Formula; Case; Functional; Remark; Result
amorphous In-Ga oxide (In:Ga = 1:5); Ga atom (bonded to 5 O at 1.88 to 1.98 Å), defect-free, quenched sample 5; LAK on r2SCAN geometries; "such values missed their lab check; a learned potential made the glass"; quadrupole coupling C_Q of ⁷¹Ga 22.7 MHz
a-In–Ga–Zn–O with cation ratio In:Ga:Zn = 3:1:1; "Ga atom (bonded to 5 O; 3.49 Å from the defect) at an O vacancy with one H 3.6 Å away (charge -1; as H on metal; the missing O was bonded to 2 In and 1 Zn; the metals nearest to the vacant site are In at 1.6 Å, In at 2.1 Å, In at 2.2 Å, Zn at 2.6 Å and Zn at 3.1 Å)"; HSE06 on r2SCAN geometries; "such values missed their lab check; a learned potential made the glass; it may ionize in a larger cell; metals trap two of the electrons, and in HSE06 such forms are almost never as stable as charge +1; the sign means little, as η is near 1"; quadrupole coupling C_Q of ⁷¹Ga 23.2 MHz
amorphous In-Ga-Zn oxide (In:Ga:Zn = 1:1:2); "Ga atom (bonded to 4 O; 3.33 Å from the defect) at interstitial H (charge -1; as H on metal; nearest metals Zn at 1.6 Å, Ga at 1.8 Å, Zn at 2.9 Å, Ga at 3.0 Å and Ga at 3.3 Å)"; DFT-r2SCAN; "such values missed their lab check; a learned potential made the glass; usually not the lowest form at this charge; includes a lasting rearrangement of the glass"; "quadrupole coupling C_Q of ⁷¹Ga -23.8 MHz; field-gradient asymmetry η 0.51"
amorphous In-Ga-Zn oxide (In:Ga:Zn = 2:1:3); "Ga atom (bonded to 4 O; 3.94 Å from the defect) at interstitial H (charge -1; as H on metal; nearest metals Zn at 1.7 Å, Zn at 1.9 Å, Zn at 2.5 Å, Zn at 2.8 Å and Zn at 3.1 Å)"; LAK on r2SCAN geometries; "such values missed their lab check; a learned potential made the glass; usually not the lowest form at this charge; includes a lasting rearrangement of the glass"; quadrupole coupling C_Q of ⁷¹Ga 4.3 MHz
non-crystalline Ga-Zn oxide of metal composition Ga:Zn = 5:1; "Ga atom (with a share of the trapped electrons; neighbours O at 1.90, 1.91 and 1.91 Å; nearest metal Ga at 2.47 Å; 1.51 Å from the defect) at an O vacancy with one H 2.8 Å away (charge -1; as H on metal; the missing O was bonded to 3 Ga; the metals nearest to the vacant site are Ga at 1.5 Å, Ga at 1.6 Å, Ga at 2.3 Å, Ga at 2.9 Å and Ga at 3.1 Å)"; LAK on r2SCAN geometries; "such values missed their lab check; a learned potential made the glass; metals trap two of the electrons"; "quadrupole coupling C_Q of ⁷¹Ga -19.6 MHz; field-gradient asymmetry η 0.24"
a-In–Ga–Zn–O with cation ratio In:Ga:Zn = 2:3:1; "Ga atom (bonded to 5 O; 3.93 Å from the defect) at interstitial H (charge -1; as a hydroxyl; nearest metals Ga at 2.5 Å, In at 2.7 Å, Ga at 2.9 Å, In at 2.9 Å and Ga at 3.1 Å)"; DFT-r2SCAN; "such values missed their lab check; a learned potential made the glass; metals trap two of the electrons, and in HSE06 such forms are almost never as stable as charge +1"; "quadrupole coupling C_Q of ⁷¹Ga 20.8 MHz; field-gradient asymmetry η 0.71"
Ga2O3 (amorphous); "Ga atom (bonded to 5 O; 3.15 Å from the defect) at an O vacancy holding one H (charge -1; as H on metal; the missing O was bonded to 3 Ga; nearest metals Ga at 1.9 Å, Ga at 2.0 Å, Ga at 2.2 Å, Ga at 3.0 Å and Ga at 3.2 Å)"; HSE06 on r2SCAN geometries; "such values missed their lab check; a learned potential made the glass; metals trap two of the electrons"; quadrupole coupling C_Q of ⁷¹Ga 16.2 MHz
a-In–Ga–Zn–O with cation ratio In:Ga:Zn = 1:4:1; "Ga atom (bonded to 5 O; 3.89 Å from the defect) at an O vacancy holding two H (charge 0; as two H on metals; the missing O was bonded to 1 In, 1 Ga and 2 Zn; nearest metals Zn at 1.9 Å, Zn at 2.0 Å, In at 2.2 Å, Ga at 2.3 Å and Ga at 3.6 Å)"; HSE06 on r2SCAN geometries; "such values missed their lab check; a learned potential made the glass; includes a lasting rearrangement of the glass"; quadrupole coupling C_Q of ⁷¹Ga -16.1 MHz